First-principles data

Task: estimate the r2SCAN+rVV10 result for the reaction Si3H8 → SiH2(SiH3)* + SiH3* (opening one of the surface's Si-O bonds) on dried amorphous SiO2, with strained, exposed Si and 1.4 free OH per nm² (1.45 nm² cell) (remark: this method missed its lab check on barriers; one patch of a glass that a learned potential made; the slab has a lower form).
Answer: activation barrier (from the adsorbed state) 1.13 eV and transition-state energy (relative to the separated reactants) 0.56 eV

Task: estimate the rev-vdW-DF2//r2SCAN+rVV10 result for the reaction PH3(g) + H* → PH2* + H2(g) (exchange with a surface group; the two bonds swap partners) at a surface Si atom on H-covered Si(001)-2×1, strained by −1.5% in its plane (2.29 nm² cell) (remark: not checked against measurements).
Answer: activation barrier (from the adsorbed state) 2.03 eV, transition-state energy (relative to the separated reactants) 1.84 eV, reverse barrier (from the adsorbed products) 2.19 eV and overall barrier (largest rise from any state to a later one, desorption included) 2.03 eV

Q: What does HSE06-D3(BJ)//r2SCAN+rVV10 give for the reaction OH* + pyrrole → NC4H4* + H2O on OH-terminated amorphous HfO2 (6.7 OH nm⁻²) (1.19 nm² cell) (remark: r2SCAN+rVV10 missed its lab check on barriers; an approximate top, which may be no true saddle; one patch of a glass that a learned potential made)?
A: The activation barrier (from the adsorbed state) is 0.58 eV and the transition-state energy (relative to the separated reactants) is -0.38 eV.

Task: estimate the rev-vdW-DF2//r2SCAN+rVV10 result for the etch step (*Ge)(*Si)SiF2 + HF(g) → (*Si)SiF3 + *GeH (HF breaking the Si-Ge back bond; once the site has reacted with 1 HF) on Si0.5Ge0.5(100)-(2×1), with one H on each dimer atom (at a site where one Si atom starts bonded to F at 1.60, F at 1.60, Si at 2.35, Ge at 2.38 Å, 1.22 nm² cell) (remark: r2SCAN+rVV10 missed its lab check on barriers; one random arrangement of the alloy).
Answer: activation barrier (from the adsorbed state) 1.32 eV, transition-state energy (relative to the separated reactants) 1.17 eV, reverse barrier 2.07 eV and overall barrier (largest rise from any state to a later one) 1.32 eV

Q: What does rev-vdW-DF2//r2SCAN+rVV10 give for the reaction N-H* + Hf(NMe2)4 → N-Hf(NMe2)3* + HNMe2 (first ligand exchange) on amorphous Si3N4 with 4.3 NH2 and 4.3 NH per nm² (1.16 nm² cell) (remark: r2SCAN+rVV10 missed its lab check on barriers; a more strongly bound state lies off this path; its edge-sharing tetrahedra may be unusually reactive; one patch of a glass that a learned potential made)?
A: The activation barrier (from the adsorbed state) is 0.34 eV.

Q: What does HSE06-D3(BJ)//r2SCAN+rVV10 give for the etch step (*Ge)GeCl3 + HCl(g) → *GeH + GeCl4(g) (HCl breaking the last Ge-Ge back bond; once the site has reacted with 2 HCl) on Ge(111), with one Cl on each top Ge atom (1.25 nm² cell) (remark: r2SCAN+rVV10 missed its lab check on barriers; a barrierless path may exist; a lower path may exist; includes the strain of a crowded layer; its electronic state is in doubt; other bonds change too)?
A: The activation barrier (from the adsorbed state) is 2.94 eV, the transition-state energy (relative to the separated reactants) is 2.76 eV, the reverse barrier (from the adsorbed products) is 4.55 eV and the overall barrier (largest rise from any state to a later one, desorption included) is 2.94 eV.

Task: estimate the r2SCAN+rVV10 result for the reaction SiMe3(NMe2) → SiMe3* + NMe2* (SiMe3(NMe2) = (dimethylamino)trimethylsilane) on bare Cu(100) slab (1.01 nm² cell) (remark: this method missed its lab check on barriers; a lower path may exist).
Answer: activation barrier (from the adsorbed state) 1.70 eV and transition-state energy (relative to the separated reactants) 0.62 eV

Q: What does r2SCAN+rVV10 give for the reaction F* + HfCl4 → Cl* + HfFCl3 on Al2O3 (amorphous, 7.2 surface F per nm²) (1.11 nm² cell) (remark: this method missed its lab check on barriers; a higher saddle may lie on the way; a lower path may exist; includes a rearrangement of the surface; one patch of a glass that a learned potential made; other bonds change too; the saddle may be that of another motion; the slab has a lower form)?
A: The activation barrier (from the adsorbed state) is 0.85 eV.